DFT results

| formula | symmetry | system | method | remark | result |
|---|---|---|---|---|---|
| 3C-carborundum | - | interstitial Zr (Zr_i) diffusion, +4 charge state | CCSD(T) embedded in RPA+ | In r2SCAN a form with the displaced host atom further from the guest, or the host further rearranged, lies up to 0.5 eV below the lowest compact form; this method missed its lab check | migration energy Em for 3D transport 2.64 eV |
| LaAlO3 | R-3c | Zr migration by the interstitial mechanism, rhombohedral, charge +2, unpaired electrons: 2 | DFT (r2SCAN) | In HSE06 the form with 0 unpaired electrons is 0.20 eV lower, and its own barrier is 2.22 eV | migration barrier for 3D percolation 1.64 eV |
| zircon-type hafnium orthosilicate | - | interstitial B (B_i) diffusion, -1 charge state | RPA+ on r2SCAN's orbitals | this method missed its lab check | migration energy barrier in the [0 1 0] direction 1.24 eV |
| rock-salt tantalum monocarbide | - | vacancy-mediated N diffusion on the C sublattice | DFT (r2SCAN) | - | migration barrier for 3D percolation 3.59 eV; energy at the top of the highest solute-atom jump 2.55 eV |
| tetragonal stannous oxide | - | interstitial Zn (Zn_i) diffusion, neutral | DFT (r2SCAN) | - | migration energy in the (0 0 1) plane 0.18 eV; upper bound on the 3D migration barrier 1.08 eV |
| monoclinic hafnium dioxide | - | interstitial N (N_i) diffusion, +3 charge state | CCSD(T) embedded in RPA+ | In earlier runs, with structures that HSE06 relaxed itself, its barrier was 1.56 eV, so r2SCAN's may not suit this or the later methods; this method missed its lab check | diffusion barrier in the (1 0 0) plane 1.70 eV |
| zinc-blende aluminium arsenide | - | vacancy-mediated Zn diffusion on the Al sublattice, -4 charge state | DFT (r2SCAN) | The guest and the vacancy have formal charges of one sign, so they may repel, and be kept together only by the definition; this method missed its lab check | migration energy Em for 3D transport 1.77 eV |
| fluorite-type calcium difluoride | - | interstitial Ni (Ni_i) diffusion, +2 charge state, unpaired electrons: 2 | hybrid DFT (HSE06) | - | migration barrier for 3D percolation 2.01 eV |